* amorphous HfO2 with a surface OH density of 6.7 nm⁻², F atom (bonded to H; accepting an H bond from O) of intact adsorbed HF, θ = 0.84 nm⁻²: HSE06 ΔSCF on r²SCAN+rVV10 geometries (remark: its lab check passed, but had no case like this; one small patch, and a learned potential made the glass; partly dissociated, with a bond stretched by over 18%; at best metastable, as a reacted form is lower) F 1s XPS binding energy referred to the vacuum level of the surface before adsorption and calibrated to a single measured peak 689.19 eV
* adsorbate-free (111) surface of CoSi2 with Si/Co/Si as its top three atomic layers, F atom (bonded to Si of the surface) of reacted BF3 (split into BF2 (on Co) and F (on Si)), θ = 0.91 nm⁻²: PBEsol ΔSCF on r²SCAN+rVV10 geometries (remark: its lab check passed, but had no case like this; other products may be lower) F 1s core-level binding energy relative to EF (calibrated against one experimental peak) 684.59 eV
* α-cristobalite SiO2(101) with 4.9 single silanols per nm², F atom (bonded to Sn; accepting an H bond from O; one of 2 alike) of intact adsorbed SnF4, coverage 0.61 per nm²: r²SCAN ΔSCF on r²SCAN+rVV10 geometries (remark: its lab check passed, but had no case like this) F 1s XPS binding energy referred to the vacuum level of the surface before adsorption and calibrated to a single measured peak 690.97 eV
* bare MgO(100), F atom (bonded to Si, and to Mg of the surface; one of 4 alike) of intact adsorbed SiF4, coverage 0.71 per nm²: PBEsol ΔSCF on r²SCAN+rVV10 geometries (remark: its lab check passed, but had no case like this) F 1s XPS binding energy referred to the vacuum level of the surface before adsorption and calibrated to a single measured peak 691.17 eV
* a-Al2O3 (7.2 F/nm²), surface F atom (bonded to 2 Al; 0.1 Å above the adsorbate-free surface's top heavy atom) beside intact adsorbed BCl3, θ = 0.90 nm⁻²: HSE06 ΔSCF on r²SCAN+rVV10 geometries (remark: its lab check passed, but had no case like this; one small patch, and a learned potential made the glass; the surface is metastable, as it has a lower form; partly dissociated, with a bond stretched by over 18%; at best metastable, as a reacted form is lower; a bond of the surface opens) F 1s XPS binding energy referred to the vacuum level of the surface before adsorption and calibrated to a single measured peak 692.58 eV
* clean TiN(100) surface, F atom (in C4F6; bonded to C, and to Ti of the surface; one of 2 alike) of reacted octafluorocyclobutane (split into C4F6 (on Ti) and 2 × F (on Ti)), θ = 0.86 nm⁻²: PBEsol ΔSCF on r²SCAN+rVV10 geometries (remark: its lab check passed, but had no case like this; other products may be lower) F 1s core-level binding energy relative to EF (calibrated against one experimental peak) 688.35 eV
* (2×2)-O/Ru(0001) (0.25 ML, hcp hollow), F atom (in a molecule with no bond to the surface; bonded to Cl; F-Cl 1.70 Å) of intact adsorbed ClF3, θ = 0.99 nm⁻²: RPBE ΔSCF on r²SCAN+rVV10 geometries (remark: its lab check passed, but had no case like this; partly dissociated, with a bond stretched by over 18%; at best metastable, as a reacted form is lower; a charge-transfer final state, so the main line may lie higher) F 1s core-level binding energy relative to EF (calibrated against one experimental peak) 683.07 eV
* bare Co(0001), F atom (bonded to 3 Co of the surface) of reacted MoF6 (split into F5Mo (on Co) and F (on Co)), coverage 1.19 per nm²: r²SCAN ΔSCF on r²SCAN+rVV10 geometries (remark: its lab check passed, but had no case like this; other products may be lower) F 1s core-level binding energy relative to EF (calibrated against one experimental peak) 683.67 eV
* Mo(110), with half a layer of O in threefold hollows (2×1), F atom (bonded to 2 Mo of the surface; F-surface Mo 2.08 to 2.20 Å) of reacted NF3 (split into N (on Mo) and 3 × F (on Mo)), coverage 0.89 per nm²: PBEsol ΔSCF on r²SCAN+rVV10 geometries (remark: its lab check passed, but had no case like this; other products may be lower) F 1s core-level binding energy relative to EF (calibrated against one experimental peak) 683.59 eV
* amorphous Si3N4 surface with 4.3 NH2 and 4.3 NH groups per nm², F atom (bonded to Hf; accepting an H bond from N; F-Hf 1.95 Å) of intact adsorbed HfF4, θ = 0.86 nm⁻²: r²SCAN ΔSCF on r²SCAN+rVV10 geometries (remark: its lab check passed, but had no case like this; one small patch, and a learned potential made the glass; the surface is metastable, as it has a lower form) F 1s XPS binding energy referred to the vacuum level of the surface before adsorption and calibrated to a single measured peak 689.03 eV
* bare NiSi (010) substrate (Pnma axes, b < a, c), F atom (bonded to Si of the surface) of reacted MoF6 (split into F4Mo (on Ni and Si) and 2 × F (on Si)), θ = 0.89 nm⁻²: RPBE ΔSCF on r²SCAN+rVV10 geometries (remark: its lab check passed, but had no case like this; the thin slab distorts; the surface is metastable, as it has a lower form; other products may be lower) F 1s core-level binding energy relative to EF (calibrated against one experimental peak) 684.96 eV
* (0001) surface of AlN with three fluorine atoms for every four outermost aluminum atoms, surface F atom (bonded to Al; level with the adsorbate-free surface's top heavy atom; one of 5 alike) beside reacted AlCl3 (split into AlCl2 (on Al and F) and Cl (on Al)), θ = 1.00 nm⁻²: HSE06 ΔSCF on r²SCAN+rVV10 geometries (remark: its lab check passed, but had no case like this; the slab has an unscreened polarization field; the slab's own field lowers the top's lines by roughly 0.55 eV against the substrate's; other products may be lower) F 1s XPS binding energy referred to the vacuum level of the surface before adsorption and calibrated to a single measured peak 689.98 eV
* Ir(111), with a quarter layer of O in fcc hollows (2×2), F atom (bonded to Mo, and to Ir of the surface; one of 2 alike) of intact adsorbed MoF6, coverage 0.98 per nm²: PBEsol ΔSCF on r²SCAN+rVV10 geometries (remark: its lab check passed, but had no case like this; partly dissociated, with a bond stretched by over 18%; a bond of the surface opens) F 1s core-level binding energy relative to EF (calibrated against one experimental peak) 683.01 eV
* amorphous InGaZnO4 with 6.9 OH per nm², F atom (bonded to In of the surface; F-surface In 2.09 Å) of reacted ClF3 (split into ClF2O (with O from the slab, on In) and F (on In)), coverage 0.86 per nm²: HSE06 ΔSCF on r²SCAN+rVV10 geometries (remark: its lab check passed, but had no case like this; one small patch, and a learned potential made the glass; the surface is metastable, as it has a lower form; other products may be lower) F 1s XPS binding energy referred to the vacuum level of the surface before adsorption and calibrated to a single measured peak 687.72 eV
* bare C54-TiSi2(001), F atom (bonded to Si of the surface) of reacted NF3 (split into N (on Si and Ti), F (on Si) and 2 × F (on Ti)), coverage 0.64 per nm²: r²SCAN ΔSCF on r²SCAN+rVV10 geometries (remark: its lab check passed, but had no case like this; the thin slab distorts; the surface is metastable, as it has a lower form; other products may be lower) F 1s core-level binding energy relative to EF (calibrated against one experimental peak) 685.45 eV
* clean NiAl(110) surface, F atom (bonded to Ti) of intact adsorbed TiF4, θ = 1.08 nm⁻²: r²SCAN ΔSCF on r²SCAN+rVV10 geometries (remark: its lab check passed, but had no case like this) F 1s core-level binding energy relative to EF (calibrated against one experimental peak) 684.26 eV
* Al(111) (clean surface), F atom (bonded to Al of the surface) of reacted WF6 (split into F5W (on Al) and F (on Al)), θ = 0.91 nm⁻²: RPBE ΔSCF on r²SCAN+rVV10 geometries (remark: its lab check passed, but had no case like this; other products may be lower) F 1s core-level binding energy relative to EF (calibrated against one experimental peak) 683.61 eV
* W(110) (clean surface), F atom (bonded to Si, and to W of the surface; F-Si 1.70 Å, F-surface W 2.22 Å) of intact adsorbed SiF4, θ = 0.88 nm⁻²: r²SCAN ΔSCF on r²SCAN+rVV10 geometries (remark: its lab check passed, but had no case like this; partly dissociated, with a bond stretched by over 18%; at best metastable, as a reacted form is lower) F 1s core-level binding energy relative to EF (calibrated against one experimental peak) 685.80 eV
* fluorinated wurtzite ZnO(0001), with 5.6 bridging F per nm², surface F atom (bonded to 3 Zn; level with the surface's top heavy atom; one of 6 alike): r²SCAN ΔSCF on r²SCAN+rVV10 geometries (remark: its lab check passed, but had no case like this; the slab has an unscreened polarization field) F 1s binding energy (referenced to the vacuum level, calibrated to one measured line) 689.44 eV